Simulation summary

Hf4AsPTe4 (space group C2/m)
functional: rVV10
electronic DOS in a window of about ±0.4 eV centered on the Fermi energy: 0.354 states/eV per atom
Hill shear modulus: 27.03 GPa
aggregate Young's modulus Y (VRH): 67.32 GPa
maximum phonon frequency at Γ (simulation cell): 324.3 1/cm
energy of mixing ΔE_mix (reference states: Hf2PTe2 and Hf2AsTe2, both in space group R-3m): 0.804 meV atom⁻¹
Poisson's ratio from the Hill-averaged bulk and shear moduli: 0.245

CaMnBr5Cl (space group P1)
functional: r2SCAN+rVV10
maximum phonon frequency at Γ (simulation cell): 314.5 1/cm
maximum atom-resolved spin moment: 3.180 Bohr magnetons
energy of mixing ΔE_mix (reference states: CaMnCl6 and CaMnBr6, both in space group C2): -3.834 meV atom⁻¹

BaNiO3 (space group P63mc), uniaxial strain ε = +1.6% along [1-100]
functional: HISS+SOC
calculated E_g^dir: 3.701 eV

WRuAg2 (space group Cmcm)
functional: OFR2
volume: 16 Å³/atom

Hg3As2I2 (space group C2/m)
functional: r2SCAN+D3(BJ)
remark: without LO-TO splitting
ω_max(Γ): 227 1/cm

NaMg2AlS4 (space group I-42m), (100) in-plane biaxial strain of -2.4%
functional: r2SCAN+D3(BJ)
remark: without LO-TO splitting
ω_max(Γ): 465 1/cm

BaRaTe6 (space group P-4)
functional: WC
remark: doubtful
hole effective mass m_h* harmonically averaged over directions: 0.500 m_e

Ba2In2O5 (space group Ima2), +2.4% uniaxial strain along [100], other dimensions held
functional: DFT (r2SCAN)
lowest zone-center optical phonon frequency (negative if imaginary): 77.41 1/cm
one-third of the trace of the high-frequency dielectric tensor: 4.186
directionally averaged long-wavelength refractive index: 2.046

SrPtGa (space group P63/mmc)
functional: SevenNet-l3i5 (machine-learned potential)
compression modulus: 61 GPa

Mn2IrB2 (space group Cmmm)
functional: DFT (r2SCAN)
volume: 10 Å³/atom

MgZn3S3Te (space group Pmn21)
functional: DFT (PBEsol)
compression modulus: 64 GPa

In2Ga2Al2Sb5As (space group P1)
functional: DFT (r2SCAN)
CBM effective mass: 0.05 m_e

ScRhZn4 (space group F-43m), +2.4% uniaxial strain along [001], other dimensions held
functional: BLYP
strain energy: 5.608 meV atom⁻¹
uniaxial stress σ (positive in tension): 4.377 GPa

ZnLa2N2 (space group I4/mmm)
functional: SOGGA
volume: 17 Å³/atom

HfNbTa2C4 (space group P2/m)
functional: DFT (r2SCAN)
ρ(300 K): 25 micro-ohm cm

MoCo (space group P4/mmm), (001) in-plane biaxial strain of +2%
functional: DFT (PBEsol)
remark: without LO-TO splitting
ω_max(Γ): 228 1/cm